Compound	Symmetry	System	Functional	Remark	Result
SrSnSe₂(112̄0) surface	R3̄m	8.8 Å thick layer	HSE06@PBE	-	ionization energy 4.5 eV
TiGeSi(010) surface	C2/c	8.4 Å thick layer	PBE	-	work function 4.4 eV
wurtzite CdO(112̄0) surface	-	3.6 Å thick layer	HSEsol	-	ionization energy 6.6 eV
HfTiGeSi₃(100) surface	C2	8.6 Å thick layer	PBEsol	-	mean distance to the nearest neighbour 2.535 Å; distance between the film's outermost nuclei 6.715 Å; shortest distance between two atoms 2.433 Å
Na₂Au(101) surface	I4/mcm	8.7 Å thick layer	PBEsol	doubtful: it includes the strain energy of another functional's geometry	surface energy 0.4 J/m2
hcp Zn	P63/mmc	(10-11) surface, 8.3 Å film	PBE	-	mean distance to the nearest neighbour 2.622 Å; distance between the film's outermost nuclei 7.027 Å; shortest distance between two atoms 2.620 Å
C15 NaPt₂	-	Ti incorporated on the Na sublattice (Ti_{Na}), substituted fraction x = 1/8	PBE	-	lattice constant a 7.554 Å; mean distance from the doped site to its 16 nearest neighbours 3.136 Å; change in volume per atom -0.846 %
NbMoGe2Si2	P1	-	AM05	-	density of states within about 0.4 eV of the Fermi level 0.291 states/eV per atom